Computed values

wurtzite silicon carbide, B(C), 1-in-18 replacement by r2SCAN → calculated max. energy gap near E_F 2.298 eV, calculated E_LUMO − E_HOMO 0.000 eV [measured: undoped SiC (2H, P63mc): band gap 3.2 eV]
L12 Ni3Fe (space group Pm-3m) by PBE (remark: doubtful) → D(E) averaged from about 0.4 eV below to about 0.4 eV above E_F 0.876 states/eV per atom
GeSnSiN4 (space group I212121) by HSE06@PBE → calculated band gap 3.01 eV
InAlP2(11-20) surface (space group R3m), slab thickness = 9.9 Å by r2SCAN+rVV10 → calculated band gap 1.36 eV [measured: Al0.5In0.5P (alloy, F-43m): smallest direct gap 2.61 eV (film, 6e+17 carriers per cm³, p-type cladding layer in laser structure, photoreflectance)]